{"compound": "ordered Cs₀.₅Rb₀.₅F₂", "space_group": "Cmmm", "method": "PET-MAD-S 1.6 (machine-learned potential)", "energy of mixing from CsF2 and RbF2 in the I4/mmm structure [meV/atom]": 8.053}